Simulation summary

## bilayer ZrSe2 stacked AbC AcB with one layer rotated in plane by 180°, notation starts at the bottom, capitals mark anions, charge added by symmetric dual gating, carriers thermalized at 300 K, structure kept fixed
rev-vdW-DF2 results
remark: not checked against measurements
fraction of holes in layer 1 from the bottom at p = 3×10¹³ cm⁻²: 0.58
fraction of holes in layer 2 from the bottom at p = 3×10¹³ cm⁻²: 0.42
fraction of holes in layer 1 from the bottom at p = 1×10¹³ cm⁻²: 0.67
fraction of holes in layer 2 from the bottom at p = 1×10¹³ cm⁻²: 0.33
fraction of holes in layer 1 from the bottom at p = 0.3×10¹³ cm⁻²: 0.75
fraction of holes in layer 2 from the bottom at p = 0.3×10¹³ cm⁻²: 0.25

## a 4-layer stack of WSe2 in AbA BcB AbA BcB stacking, sites lettered from the bottom, anions in capitals, doped by two symmetric gates, carriers at 300 K, atoms held fixed
DFT (LDA) results
remark: not checked against measurements
fraction of holes in layer 1 from the bottom at p = 3×10¹³ cm⁻²: 0.16
fraction of holes in layer 2 from the bottom at p = 3×10¹³ cm⁻²: 0.36
fraction of holes in layer 3 from the bottom at p = 3×10¹³ cm⁻²: 0.31
fraction of holes in layer 4 from the bottom at p = 3×10¹³ cm⁻²: 0.18
fraction of holes in layer 1 from the bottom at p = 1×10¹³ cm⁻²: 0.12
fraction of holes in layer 2 from the bottom at p = 1×10¹³ cm⁻²: 0.41

## a 3-layer stack of InSe in AbbA CaaC AbbA stacking, sites lettered from the bottom, anions in capitals, doped by two symmetric gates, carriers at 300 K, atoms held fixed
DFT (LDA) results
remark: not checked against measurements
fraction of holes in layer 1 from the bottom at p = 3×10¹³ cm⁻²: 0.28
fraction of holes in layer 2 from the bottom at p = 3×10¹³ cm⁻²: 0.44
fraction of holes in layer 3 from the bottom at p = 3×10¹³ cm⁻²: 0.28
fraction of holes in layer 1 from the bottom at p = 1×10¹³ cm⁻²: 0.27
fraction of holes in layer 2 from the bottom at p = 1×10¹³ cm⁻²: 0.47
fraction of holes in layer 3 from the bottom at p = 1×10¹³ cm⁻²: 0.27

## parallel-stacked 3-layer MoS2 with an AbA BcB AbA sequence, notation starts at the bottom, capitals mark anions, charge added by symmetric dual gating, carriers thermalized at 300 K, structure kept fixed
rev-vdW-DF2 with spin-orbit coupling results
remark: not checked against measurements
fraction of holes in layer 1 from the bottom at p = 3×10¹³ cm⁻²: 0.22
fraction of holes in layer 2 from the bottom at p = 3×10¹³ cm⁻²: 0.55
fraction of holes in layer 3 from the bottom at p = 3×10¹³ cm⁻²: 0.22
fraction of holes in layer 1 from the bottom at p = 1×10¹³ cm⁻²: 0.20
fraction of holes in layer 2 from the bottom at p = 1×10¹³ cm⁻²: 0.59
fraction of holes in layer 3 from the bottom at p = 1×10¹³ cm⁻²: 0.20

## 3-layer stack of BN in Ab Ca Ab stacking, notation starts at the bottom, capitals mark anions, charge added by symmetric dual gating, carriers thermalized at 300 K, structure kept fixed
DFT (LDA) results
remark: not checked against measurements
fraction of holes in layer 1 from the bottom at p = 3×10¹³ cm⁻²: 0.28
fraction of holes in layer 2 from the bottom at p = 3×10¹³ cm⁻²: 0.43
fraction of holes in layer 3 from the bottom at p = 3×10¹³ cm⁻²: 0.28
fraction of holes in layer 1 from the bottom at p = 1×10¹³ cm⁻²: 0.18
fraction of holes in layer 2 from the bottom at p = 1×10¹³ cm⁻²: 0.65
fraction of holes in layer 3 from the bottom at p = 1×10¹³ cm⁻²: 0.18

## R-stacked WS2(top)/MoS2(bottom) bilayer in the AbA BcB registry, stacking read from the bottom up, capitals denote anions, lattice-matched by strain, electrostatically doped in a symmetric double-gate geometry, carrier temperature 300 K, ions clamped
rev-vdW-DF2 with spin-orbit coupling results
remark: not checked against measurements
fraction of holes in layer 1 from the bottom at p = 3×10¹³ cm⁻²: 0.40
fraction of holes in layer 2 from the bottom at p = 3×10¹³ cm⁻²: 0.60
fraction of holes in layer 1 from the bottom at p = 1×10¹³ cm⁻²: 0.39
fraction of holes in layer 2 from the bottom at p = 1×10¹³ cm⁻²: 0.61
fraction of holes in layer 1 from the bottom at p = 0.3×10¹³ cm⁻²: 0.38
fraction of holes in layer 2 from the bottom at p = 0.3×10¹³ cm⁻²: 0.62

## a 3-layer stack of WS2 in AbA BcB CaC stacking, sites lettered from the bottom, anions in capitals, doped by two symmetric gates, carriers at 300 K, atoms held fixed
rev-vdW-DF2 with spin-orbit coupling results
remark: not checked against measurements
fraction of holes in layer 1 from the bottom at p = 3×10¹³ cm⁻²: 0.19
fraction of holes in layer 2 from the bottom at p = 3×10¹³ cm⁻²: 0.51
fraction of holes in layer 3 from the bottom at p = 3×10¹³ cm⁻²: 0.30
fraction of holes in layer 1 from the bottom at p = 1×10¹³ cm⁻²: 0.16
fraction of holes in layer 2 from the bottom at p = 1×10¹³ cm⁻²: 0.55
fraction of holes in layer 3 from the bottom at p = 1×10¹³ cm⁻²: 0.28

## bilayer PtSe2 stacked AbC AcB with one layer rotated in plane by 180°, notation starts at the bottom, capitals mark anions, charge added by symmetric dual gating, carriers thermalized at 300 K, structure kept fixed
rev-vdW-DF2 results
remark: not checked against measurements
fraction of holes in layer 1 from the bottom at p = 3×10¹³ cm⁻²: 0.52
fraction of holes in layer 2 from the bottom at p = 3×10¹³ cm⁻²: 0.48
fraction of holes in layer 1 from the bottom at p = 1×10¹³ cm⁻²: 0.52
fraction of holes in layer 2 from the bottom at p = 1×10¹³ cm⁻²: 0.48
fraction of holes in layer 1 from the bottom at p = 0.3×10¹³ cm⁻²: 0.52
fraction of holes in layer 2 from the bottom at p = 0.3×10¹³ cm⁻²: 0.48